Simulation summary

We ran HSE06 on the SnPb3Se4 (100) surface (space group I4/mmm, no. 139) (t_film = 6.1 Å) (remark: doubtful: it includes the strain energy of another functional's geometry) and found that its surface energy is 0.10 J/m2.
We ran SevenNet-l3i5 (machine-learned potential) on the (001) surface of YCoGe2 (space group Cmcm) (6.1 Å film) and found that its surface energy is 1.07 J/m2.